Computed values

[ωB97X-D3(BJ)] the transition state of the gas-phase oxidative addition Rh(acac)(CO) + CH3CH2I → Rh(C2H5)(acac)I(CO), singlet path; acac: acetylacetonate: magnitude of ν_imag = 289 cm^-1, Hirshfeld group charge Q of the atoms originating from the first reactant = -0.07 e
[ωB97X-D3(BJ)] transition state of the gas-phase reaction MoOCl4 + Si(OH)2(OSiH3)2 → MoO(OSi(OH)(OSiH3)2)Cl3 + HCl, singlet path; second reactant: a molecular model of a geminal silanol; surface modeled: silica: magnitude of ν_imag = 890 cm^-1, Hirshfeld group charge Q of the atoms originating from the first reactant = 0.05 e
[ωB97X-D3(BJ)] transition state of the gas-phase oxidative addition Ru(C2H5)Cp(CO) + H2O → RuH(C2H5)Cp(OH)(CO), singlet path: magnitude of ν_imag = 957 cm^-1, Hirshfeld group charge Q of the atoms originating from the first reactant = 0.19 e
[ωB97X-D3(BJ)] TS(RhCl(PF3)2 + H2 → RhH2Cl(PF3)2, gas-phase oxidative addition), singlet path, step 2 of 2: magnitude of ν_imag = 432 cm^-1, Hirshfeld group charge Q of the atoms originating from the first reactant = 0.03 e
[ωB97X-D3(BJ)] the transition state of the gas-phase reaction HfI4 + Si(OH)2(OSiH3)2 → Hf(OSi(OH)(OSiH3)2)I3 + HI, singlet path; second reactant: a molecular model of a geminal silanol; surface modeled: silica (remark: another of the model's groups binds in the highest saddle, which may lie too low): magnitude of ν_imag = 700 cm^-1, bond length d_Hf–O of the additional bond between the two reacting species = 2.31 Å, Mayer bond order of the extra hafnium–oxygen bond connecting the two reactant fragments = 0.32, Hirshfeld group charge Q of the atoms originating from the first reactant = 0.06 e
[ωB97X-D3(BJ)] gas-phase silylation TS for YCl3 + SiH4 → Y(SiH3)Cl2 + HCl, singlet path: magnitude of ν_imag = 407 cm^-1, Hirshfeld group charge Q of the atoms originating from the first reactant = 0.08 e
[ωB97X-D3(BJ)] the transition state of the gas-phase protolysis AlF3 + H2O2 → Al(OOH)F2 + HF, singlet path: magnitude of ν_imag = 105 cm^-1, Hirshfeld group charge Q of the atoms originating from the first reactant = -0.02 e
[ωB97X-D3(BJ)] transition state of the gas-phase abstraction Ir(EtCp)(cod) + H → Ir(cyclo[CH2CH2CHCHCH2CHCHCH])(EtCp) + H2, doublet path; cod: 1,5-cyclooctadiene: magnitude of ν_imag = 1317 cm^-1, Hirshfeld group charge Q of the atoms originating from the first reactant = 0.05 e, spin density summed over the first reactant's atoms = 0.54
[ωB97X-D3(BJ)] TS(IrCl(CO)3 + SiH4 → IrH(SiH3)Cl(CO)3, gas-phase oxidative addition), singlet path: magnitude of ν_imag = 48 cm^-1, Hirshfeld group charge Q of the atoms originating from the first reactant = -0.03 e
[ωB97X-D3(BJ)] transition state of the gas-phase oxidative addition Ru(PhEt) + H2 → RuH2(PhEt), triplet path, step 2 of 2; PhEt: ethylbenzene: magnitude of ν_imag = 633 cm^-1, Hirshfeld group charge Q of the atoms originating from the first reactant = 0.17 e, spin density summed over the first reactant's atoms = 1.90
[ωB97X-D3(BJ)] the transition state of the gas-phase addition MoO2Cl2 + Si2H6 → MoO(SiH3O)(SiH3)Cl2, singlet path: magnitude of ν_imag = 276 cm^-1, bond length d_Mo–Si of the additional bond between the two reacting species = 2.84 Å, Mayer bond order of the extra molybdenum–silicon bond connecting the two reactant fragments = 0.31, Hirshfeld group charge Q of the atoms originating from the first reactant = -0.12 e
[ωB97X-D3(BJ)] the transition state of the gas-phase reaction Si(CH3)3(OCH3) + HOSiH2OSiH2OH → Si(CH3)3(OSiH2OSiH2OH) + CH3OH, singlet path; path: proton relay through the neighboring OH; second reactant: a molecular model of a pair of neighbouring silanols; surface modeled: silica: magnitude of ν_imag = 168 cm^-1, Hirshfeld group charge Q of the atoms originating from the first reactant = 0.27 e